[DFT-HSE06] RbSnAlF6 (P1), on the lattice of CsSnAlF6: calculated energy gap = 5.59 eV
[DFT-PBEsol] PtP₂ (C2/c, No. 15): K0 = 145 GPa
[DFT-PBEsol] HgCd₃S₃Te (R3m, No. 160): K0 = 54 GPa
[r²SCAN+rVV10] Mn₄HgS₂Te₃ (R3m, No. 160) (remark: not the ground state): net magnetization = 2.00 Bohr magnetons per atom